According to HSE06, Cs-site K (site 2 of 2) in Cs3As2Cl9 [P-3m1] (11.1% K-doped) has an a of 7.562 Å, a lattice constant c of 9.101 Å, an average distance from the dopant site to its 12 nearest neighbors of 3.722 Å and a volume change per atom of -0.772 %.

At the GGA-PBEsol level, As-site P (site 3 of 3) in La2Cu3AuAs4 [C222] (1 out of 12) shows an a of 6.171 Å, a cell length b of 6.209 Å, a lattice constant c of 9.659 Å, an average distance from the dopant site to its 5 nearest neighbors of 2.424 Å and a volume change per atom of -0.771 %.

At the HSE06 level, S-site P in Na2BeS2 [C2/c] (1 out of 12) shows an a of 8.138 Å, a cell length b of 11.28 Å, a lattice constant c of 5.504 Å, an average distance from the dopant site to its 2 nearest neighbors of 2.192 Å and a volume change per atom of 0.997 %.

According to r²SCAN, Pd-site Cd in LaPd2Ge [Pnma] (1 out of 16) has an a of 7.863 Å, a cell length b of 6.995 Å, a lattice constant c of 5.860 Å, an average distance from the dopant site to its 4 nearest neighbors of 2.763 Å and a volume change per atom of 1.329 %.